- YS2 in P2_1/c, #14: r2SCAN rigidity modulus 48 GPa, Young's modulus 120 GPa